Simulation summary

Mg$_3$YCu$_3$ (P6$_3$/m), (0001) surface plane, 6.5 Å thin film by SOGGA (remark: doubtful: it includes the strain energy of another functional's geometry) => surface energy 1.19 J/m2
RbGeVCl$_6$ (P312), (11-20) surface plane, 9.8 Å thin film by DFT-HSE06 (remark: doubtful: it includes the strain energy of another functional's geometry) => surface energy 0.09 J/m2
Al2SbBi (I-42d), (110) surface, 8.8 Å film by sX-LDA (remark: doubtful: it includes the strain energy of another functional's geometry) => surface energy 0.62 J/m2
Ca3Zn (Pnma), (100) surface, 7.9 Å film by PET-MAD-S 1.6 (machine-learned potential) (remark: doubtful) => surface energy 0.57 J/m2
NbAuAl (P6$_3$/mmc), (11-20) surface plane, 8.8 Å thin film by MACE-MPA-0 (machine-learned potential) => surface energy 1.36 J/m2
RuRhAl$_2$ (Fm-3m), (1 1 0) surface plane, 10.5 Å thin film by DFT (LDA) (remark: doubtful: it includes the strain energy of another functional's geometry) => surface energy 2.61 J/m2
BaPtAl$_2$ (Cmcm), (0 0 1) surface plane, 7.3 Å thin film by r2SCAN+SOC => surface energy 1.02 J/m2
Bi$_2$Pd (Fm-3m), (1 1 0) surface plane, 14.3 Å thin film by DFT (LDA) (remark: doubtful: it includes the strain energy of another functional's geometry) => surface energy 0.75 J/m2
TiNiAl$_2$ (P3m1), (11-20) surface plane, 7.0 Å thin film by DFT-r2SCAN => surface energy 1.33 J/m2
Mg$_2$AgAlS$_4$ (I-42m), (1 0 0) surface plane, 14.2 Å thin film by DFT-PBEsol => surface energy 0.89 J/m2
Sc$_4$PtCu$_2$Ga (R-3m), (10-10) surface plane, 4.0 Å thin film by DFT-r2SCAN => surface energy 1.55 J/m2
NbRhPt$_3$ (Cmcm), (0 0 1) surface plane, 7.7 Å thin film by DFT-PBEsol => surface energy 2.64 J/m2
Co$_2$NiGa$_3$ (P-3m1), (10-10) surface plane, 10.5 Å thin film by DFT-HSE06 (remark: doubtful: it includes the strain energy of another functional's geometry) => surface energy 1.67 J/m2
Zr$_8$Sn (I4/mmm), (1 1 0) surface plane, 20.4 Å thin film by MACE-MPA-0 (machine-learned potential) => surface energy 1.49 J/m2
Hf$_4$AuZnC$_2$ (P-6m2), (11-20) surface plane, 6.5 Å thin film by DFT-HSE06 (remark: doubtful: it includes the strain energy of another functional's geometry) => surface energy 2.10 J/m2
TiWMoAl (F-43m), (110) surface, 4.4 Å film by DFT-r2SCAN => surface energy 2.29 J/m2